{"formula": "hexagonal La2O3", "case": "vacancy–Ca complex (VLa–CaLa), in the lowest form on its migration path", "xc": "GGA-PBEsol", "remark": "the pair may not be bound; a rival form or path lies close; not checked against measurements", "charge-state -4 relaxation volume, Fermi level pinned to the valence band edge [Å³]": 8.3, "relaxation volume in charge state -4 with the Fermi level at the conduction band minimum [Å³]": 6.9}
{"formula": "wurtzite AlN", "sg": "P63mc", "case": "N–Hf complex (N_i–Hf_Al), in its lowest form at each charge", "xc": "r2SCAN meta-GGA", "remark": "not checked against measurements", "relaxation volume in charge state 0 [Å³]": 17.1, "formation energy sensitivity to equibiaxial tensile strain in the (001) plane for the defect with charge 0, ∂E_form/∂ε [meV/%]": -505, "minimum ∂E_form/∂ε over orientations, uniaxial tension along [100] with lateral relaxation, charge state 0 [meV/%]": -187, "maximum ∂E_form/∂ε over orientations, uniaxial tension along [100] with lateral relaxation, charge state 0 [meV/%]": -177}
{"formula": "monoclinic HfO2", "sg": "P21/c", "case": "F–Nb complex (F_i–Nb_Hf), in its lowest form at each charge", "xc": "r2SCAN meta-GGA", "remark": "not checked against measurements", "charge-state -1 relaxation volume, Fermi level pinned to the valence band edge [Å³]": 2.8, "relaxation volume in charge state -1 with the Fermi level at the conduction band minimum [Å³]": 1.9}
{"formula": "c-BAs", "case": "vacancy–As complex (VB–AsB), in its lowest form at each charge", "xc": "DD-r2SCAN", "remark": "not checked against measurements", "relaxation volume in charge state 0 [Å³]": 13.1, "lower bound over defect orientations of the formation energy change per unit tensile biaxial strain in the (001) plane, defect charge 0 [meV/%]": -215, "upper bound over defect orientations of the formation energy change per unit tensile biaxial strain in the (001) plane, defect charge 0 [meV/%]": -118, "minimum ∂E_form/∂ε over orientations, uniaxial tension along [110] with lateral relaxation, charge state 0 [meV/%]": -129, "maximum ∂E_form/∂ε over orientations, uniaxial tension along [110] with lateral relaxation, charge state 0 [meV/%]": -20}
{"formula": "c-BN", "case": "C–Be complex (CB–BeB), in its lowest form at each charge", "xc": "r2SCAN meta-GGA", "remark": "not checked against measurements", "relaxation volume in charge state 0 [Å³]": 1.1, "lower bound over defect orientations of the formation energy change per unit tensile biaxial strain in the (001) plane, defect charge 0 [meV/%]": -56, "upper bound over defect orientations of the formation energy change per unit tensile biaxial strain in the (001) plane, defect charge 0 [meV/%]": -38, "minimum ∂E_form/∂ε over orientations, uniaxial tension along [110] with lateral relaxation, charge state 0 [meV/%]": -33, "maximum ∂E_form/∂ε over orientations, uniaxial tension along [110] with lateral relaxation, charge state 0 [meV/%]": -18}
{"formula": "diamond-cubic Ge", "sg": "Fd-3m", "case": "S–As complex (SGe–AsGe), in its lowest form at each charge", "xc": "HSE06 hybrid DFT", "charge-state +1 relaxation volume, Fermi level pinned to the valence band edge [Å³]": 4.3, "relaxation volume in charge state +1 with the Fermi level at the conduction band minimum [Å³]": 12.4, "strain derivative of the defect formation energy, dE_f/dε, for biaxial tension in the (001) plane, q = +1, EF at the VBM [meV/%]": -25, "rate of change of the formation energy with uniaxial-stress tensile strain along [110], q = +1, Fermi energy at the valence band edge, lowest value over orientations [meV/%]": -63, "maximum strain derivative of the defect formation energy over orientations, uniaxial tension along [110], charge state +1, Fermi level at the VBM [meV/%]": 38}
{"formula": "argutite (GeO2)", "case": "Ir-on-Ge substitution (IrGe), in its lowest form at each charge", "xc": "r2SCAN meta-GGA", "remark": "not checked against measurements", "relaxation volume in charge state 0 [Å³]": 4.8}
{"formula": "zinc-blende ZnS", "sg": "F-43m", "case": "interstitial Ru, in the lowest form on its migration path", "xc": "HSE06 hybrid DFT", "remark": "not checked against measurements", "relaxation volume in charge state 0 [Å³]": 12.1}
{"formula": "rutile SnO2", "sg": "P42/mnm", "case": "Ga on Sn's site next to Ga on Sn's site, in its lowest form at each charge", "xc": "HSE06 hybrid DFT", "remark": "not checked against measurements", "charge-state -1 relaxation volume, Fermi level pinned to the valence band edge [Å³]": -7.1, "relaxation volume in charge state -1 with the Fermi level at the conduction band minimum [Å³]": -15.9}
{"formula": "4H-SiC", "case": "Ge–F complex (GeSi–FC), in its lowest form at each charge", "xc": "DD-r2SCAN", "remark": "not checked against measurements", "charge-state +1 relaxation volume, Fermi level pinned to the valence band edge [Å³]": 6.6, "relaxation volume in charge state +1 with the Fermi level at the conduction band minimum [Å³]": 7.1, "strain derivative of the defect formation energy, dE_f/dε, for biaxial tension in the (001) plane, q = +1, EF at the VBM [meV/%]": -153, "rate of change of the formation energy with uniaxial-stress tensile strain along [100], q = +1, Fermi energy at the valence band edge, lowest value over orientations [meV/%]": -127, "maximum strain derivative of the defect formation energy over orientations, uniaxial tension along [100], charge state +1, Fermi level at the VBM [meV/%]": 67}
{"formula": "3C-GaP", "case": "Co interstitial (Co_i), in the lowest form on its migration path", "xc": "HSE06 hybrid DFT", "remark": "a rival form or path lies close; not checked against measurements", "charge-state +1 relaxation volume, Fermi level pinned to the valence band edge [Å³]": 6.8, "relaxation volume in charge state +1 with the Fermi level at the conduction band minimum [Å³]": 3.6}
{"formula": "HfN", "sg": "Fm-3m", "case": "N vacancy at the coherent twin boundary through the cations on (111)", "xc": "r2SCAN meta-GGA", "relaxation volume far from the fault [Å³]": 0.0}
{"formula": "wurtzite GaN", "sg": "P63mc", "case": "Fe on Ga's site next to interstitial N, in its lowest form at each charge", "xc": "DD-r2SCAN", "remark": "not checked against measurements", "charge-state -1 relaxation volume, Fermi level pinned to the valence band edge [Å³]": 10.4, "relaxation volume in charge state -1 with the Fermi level at the conduction band minimum [Å³]": 4.3, "strain derivative of the defect formation energy, dE_f/dε, for biaxial tension in the (001) plane, q = -1, EF at the VBM [meV/%]": -211, "rate of change of the formation energy with uniaxial-stress tensile strain along [100], q = -1, Fermi energy at the valence band edge, lowest value over orientations [meV/%]": -108, "maximum strain derivative of the defect formation energy over orientations, uniaxial tension along [100], charge state -1, Fermi level at the VBM [meV/%]": -53}
{"formula": "zinc-blende GaAs", "sg": "F-43m", "case": "interstitial Zn, in the lowest form on its migration path", "xc": "GGA-PBEsol", "remark": "a rival form or path lies close; the same calculation in r2SCAN missed its lab check", "relaxation volume in charge state 0 [Å³]": 16.7}
{"formula": "cubic InP", "sg": "F-43m", "case": "Rh-on-In substitution (RhIn), in its lowest form at each charge", "xc": "DD-r2SCAN", "charge-state +1 relaxation volume, Fermi level pinned to the valence band edge [Å³]": -15.5, "relaxation volume in charge state +1 with the Fermi level at the conduction band minimum [Å³]": -1.4, "minimum dE_f/dε over defect orientations for biaxial tensile strain in the (001) plane, q = +1, EF at the VBM [meV/%]": 28, "max. slope of formation energy vs. (001) biaxial tensile strain across orientational variants of the defect, q = +1, EF = VBM [meV/%]": 79, "rate of change of the formation energy with uniaxial-stress tensile strain along [110], q = +1, Fermi energy at the valence band edge, lowest value over orientations [meV/%]": -16, "maximum strain derivative of the defect formation energy over orientations, uniaxial tension along [110], charge state +1, Fermi level at the VBM [meV/%]": 44}
{"formula": "B4 ZnO", "case": "Pb-on-Zn substitution (PbZn), in its lowest form at each charge", "xc": "DD-r2SCAN", "remark": "not checked against measurements", "charge-state +2 relaxation volume, Fermi level pinned to the valence band edge [Å³]": 14.6, "relaxation volume in charge state +2 with the Fermi level at the conduction band minimum [Å³]": 19.6, "strain derivative of the defect formation energy, dE_f/dε, for biaxial tension in the (001) plane, q = +2, EF at the VBM [meV/%]": -202, "dE_f/dε (uniaxial stress ∥ [100], tensile ε > 0, q = +2, EF = E_VBM) [meV/%]": -55}
{"formula": "alpha-quartz SiO2", "case": "Mg–Hf complex (MgSi–HfSi), in its lowest form at each charge", "xc": "HSE06 hybrid DFT", "remark": "the pair may not be bound; not checked against measurements", "charge-state -2 relaxation volume, Fermi level pinned to the valence band edge [Å³]": 37.5, "relaxation volume in charge state -2 with the Fermi level at the conduction band minimum [Å³]": 3.8, "strain derivative of the defect formation energy, dE_f/dε, for biaxial tension in the (001) plane, q = -2, EF at the VBM [meV/%]": -168, "rate of change of the formation energy with uniaxial-stress tensile strain along [100], q = -2, Fermi energy at the valence band edge, lowest value over orientations [meV/%]": -116, "maximum strain derivative of the defect formation energy over orientations, uniaxial tension along [100], charge state -2, Fermi level at the VBM [meV/%]": -43}
{"formula": "zincblende CdTe", "case": "H–vacancy complex (H_i–Va_Te), in its lowest form at each charge", "xc": "DD-r2SCAN", "remark": "the pair may not be bound; not checked against measurements", "charge-state +3 relaxation volume, Fermi level pinned to the valence band edge [Å³]": 60.8, "relaxation volume in charge state +3 with the Fermi level at the conduction band minimum [Å³]": 100.7, "minimum dE_f/dε over defect orientations for biaxial tensile strain in the (001) plane, q = +3, EF at the VBM [meV/%]": -111, "max. slope of formation energy vs. (001) biaxial tensile strain across orientational variants of the defect, q = +3, EF = VBM [meV/%]": -92, "rate of change of the formation energy with uniaxial-stress tensile strain along [110], q = +3, Fermi energy at the valence band edge, lowest value over orientations [meV/%]": -58, "maximum strain derivative of the defect formation energy over orientations, uniaxial tension along [110], charge state +3, Fermi level at the VBM [meV/%]": -40}
{"formula": "sapphire (Al2O3)", "case": "Fe interstitial (Fe_i), in its lowest form at each charge", "xc": "r2SCAN meta-GGA", "remark": "not checked against measurements", "charge-state +3 relaxation volume, Fermi level pinned to the valence band edge [Å³]": 13.6, "relaxation volume in charge state +3 with the Fermi level at the conduction band minimum [Å³]": 37.5}
{"formula": "ZnTe", "sg": "F-43m", "case": "P–Al complex (PTe–AlZn), in its lowest form at each charge", "xc": "DD-r2SCAN", "remark": "not checked against measurements", "relaxation volume in charge state 0 [Å³]": -18.1, "formation energy sensitivity to equibiaxial tensile strain in the (001) plane for the defect with charge 0, ∂E_form/∂ε [meV/%]": 52, "minimum ∂E_form/∂ε over orientations, uniaxial tension along [110] with lateral relaxation, charge state 0 [meV/%]": 24, "maximum ∂E_form/∂ε over orientations, uniaxial tension along [110] with lateral relaxation, charge state 0 [meV/%]": 28}
{"formula": "rhombohedral LaAlO3", "case": "vacancy–Si complex (VO–SiAl), in its lowest form at each charge", "xc": "r2SCAN meta-GGA", "remark": "rough, as the host's stress is far from linear; the pair may not be bound; not checked against measurements", "charge-state +2 relaxation volume, Fermi level pinned to the valence band edge [Å³]": -3.2, "relaxation volume in charge state +2 with the Fermi level at the conduction band minimum [Å³]": -5.1}
{"formula": "c-Si", "case": "Se–S complex (SeSi–SSi), in its lowest form at each charge", "xc": "HSE06 hybrid DFT", "charge-state +2 relaxation volume, Fermi level pinned to the valence band edge [Å³]": 6.2, "relaxation volume in charge state +2 with the Fermi level at the conduction band minimum [Å³]": 0.5, "strain derivative of the defect formation energy, dE_f/dε, for biaxial tension in the (001) plane, q = +2, EF at the VBM [meV/%]": -48, "rate of change of the formation energy with uniaxial-stress tensile strain along [110], q = +2, Fermi energy at the valence band edge, lowest value over orientations [meV/%]": -86, "maximum strain derivative of the defect formation energy over orientations, uniaxial tension along [110], charge state +2, Fermi level at the VBM [meV/%]": 41}
{"formula": "hafnon (HfSiO4)", "case": "Ni-on-Hf substitution (NiHf), in its lowest form at each charge", "xc": "HSE06 hybrid DFT", "remark": "not checked against measurements", "charge-state -2 relaxation volume, Fermi level pinned to the valence band edge [Å³]": 2.8, "relaxation volume in charge state -2 with the Fermi level at the conduction band minimum [Å³]": -5.1}
{"formula": "Ni2Si", "sg": "Pnma", "case": "He trapped at a vacancy of Si, He next to 10 Ni", "xc": "r2SCAN meta-GGA", "remark": "rough, from a coarse k-mesh", "relaxation volume ΔV_rel [Å³]": -0.7}